DFT results

| Compound | Space group | System | Functional | Remark | Result |
|---|---|---|---|---|---|
| Pb2SrBaO6 | No. 123 | - | r2SCAN | doubtful | DOS within ~0.2 eV of EF 0.052 states/eV per atom |
| Mo2SSe2Te | No. 156 | at 6 GPa | PBE+D3(BJ) | - | frequency of the lowest Γ-point optical mode (negative values denote imaginary frequencies) 46.87 cm-1 |